Calculated properties

trigonal Cd4S3Se3Zn2 (P3m1)
functional: Stillinger-Weber (force field)
elastic constant C44: 33.67 GPa
Poisson's ratio (Hill average): 0.263
longitudinal speed of sound in a polycrystal: 4.699 km/s
transverse speed of sound in a polycrystal: 2.666 km/s
elastic Debye temperature: 303.8 K

rhombohedral AlGaP2 (R3m)
functional: DFT (PBEsol)
energy relative to the P-4m2 structure: -1.17 meV/atom

TiNb (I4/mmm)
functional: PET-OMAD-S (machine-learned potential)
volume: 16.9 Å³ per atom

orthorhombic LiNOZr (Pmmn)
functional: OFR2
volume: 10.8 Å³ per atom

NbAuAl2 (P4/mmm)
functional: DFT (PBEsol)
elastic Debye temperature: 373.1 K

hexagonal SiWZr (P-62m)
functional: r²SCAN+D3(BJ)-ATM+SOC
formation energy: -0.58 eV per atom

tetragonal CMgNi2Rh (P4/mmm)
functional: OFR2
remark: doubtful: it includes the strain energy of another functional's geometry
formation energy: -0.20 eV per atom

orthorhombic BrH4ILi2O2 (Pmm2), ε_[001] = -1%, uniaxial
functional: r2SCAN meta-GGA
theoretical smallest direct gap: 4.523 eV

ZrNbCSn (P-3m1)
functional: SG4
formation energy: -0.75 eV per atom

NiAs-type titanium(II) sulfide
functional: r2SCAN meta-GGA
remark: doubtful: two programs disagree under PBEsol
resistivity from phonons at 300 K (in the basal plane): 54.83 μΩ cm

rhombohedral Au2BaGa (R-3m)
functional: DFT-LDA
density of states within about 0.2 eV of the Fermi level: 0.466 states/eV per atom
mean Fermi velocity: 6.896 10⁵ m/s

tetragonal CuFe3 (I4/mmm)
functional: r²SCAN+rVV10
volume: 11.8 Å³ per atom

tetragonal AgAs2In3S2 (P-4m2)
functional: DFT (PBEsol)
bulk modulus: 59 GPa

ZrSn2Se4Te2 (P3m1), -0.75% biaxial strain in the (0001) plane
functional: rVV10
remark: without LO-TO splitting
highest zone-center phonon: 225 cm⁻¹

monoclinic Ge5Si (P21)
functional: PET-OMat-S (machine-learned potential)
remark: without LO-TO splitting
highest zone-center phonon: 363 cm⁻¹

tetragonal InK5O2S (P4/mmm)
functional: SevenNet-l3i5 (machine-learned potential)
elastic constant C44: 12.74 GPa
Poisson's ratio (Hill average): 0.278
longitudinal speed of sound in a polycrystal: 4.517 km/s
transverse speed of sound in a polycrystal: 2.504 km/s
elastic Debye temperature: 269.2 K

tetragonal MgPt2Si (I4/mmm)
functional: r2SCAN meta-GGA
density: 12.62 g/cm³
mean distance to the nearest neighbour: 2.697 Å
lattice constant a: 4.031 Å
lattice constant c: 7.170 Å
mean distance from the Si site to its 12 nearest neighbours: 2.748 Å

tetragonal AlCCo2Fe (P4/mmm)
functional: mBEEF
density of states within about 0.4 eV of the Fermi level: 0.520 states/eV per atom
spin polarisation near the Fermi level: -22.48 %
largest spin moment on one atom: 2.094 μB

triclinic Al6AsN2P2Sb (P1)
functional: PET-MAD-S 1.6 (machine-learned potential)
volume: 17.8 Å³ per atom

trigonal Ge7PbSn4 (P3m1)
functional: DFT-LDA
remark: doubtful: it includes the strain energy of another functional's geometry
formation energy: 0.13 eV per atom

ZrAuIn (P63/mmc)
functional: optB88-vdW
remark: doubtful: it includes the strain energy of another functional's geometry
formation energy: -0.44 eV per atom

cubic AgYZn2 (Fm-3m)
functional: DFT (PBEsol)
bulk modulus: 87 GPa

orthorhombic As2Au3Cu3 (Fmmm)
functional: TASK
electron effective mass: 0.09 electron masses

D0a Cu3Ti
functional: SG4
volume: 12.5 Å³ per atom

orthorhombic NbSi6V2 (C222)
functional: HSE06 hybrid DFT
volume: 13.1 Å³ per atom

cubic BaMg3Se4 (Pm-3m)
functional: BLYP
electron effective mass: 0.11 electron masses

trigonal S2Se4Sn3 (P-3m1), (0001) plane strained biaxially by +4.5%, remaining dimensions unchanged
functional: r²SCAN+D3(BJ)
energy relative to the unstrained cell: 42.62 meV/atom
mean in-plane stress, positive in tension: 5.432 GPa

Ta3Mo2 (R-3m)
functional: EAM (force field)
remark: without LO-TO splitting
highest zone-center phonon: 219 cm⁻¹

monoclinic BeCdSe2 (Cm)
functional: r2SCAN meta-GGA
density: 5.187 g/cm³
mean distance to the nearest neighbour: 2.344 Å
lattice constant a: 13.08 Å
lattice constant b: 3.918 Å
lattice constant c: 7.063 Å
β of the conventional cell: 98.61 °

tetragonal As2CoLaPt (I-4m2)
functional: HSE06 hybrid DFT
remark: doubtful
volume: 19.1 Å³ per atom

trigonal AsBaO6Sb (P312)
functional: PET-OMAD-S+D3(BJ) (machine-learned potential)
volume: 14.5 Å³ per atom

cubic HfMg2O4 (Fd-3m), pressurized to 4 GPa
functional: r2SCAN meta-GGA
lattice constant a: 8.515 Å
density: 6.263 g/cm³
mean distance to the nearest neighbour: 1.983 Å
shortest distance from O to its first shell of neighbours: 1.948 Å
longest distance from O to its first shell of neighbours: 2.070 Å
change in volume: -2.322 %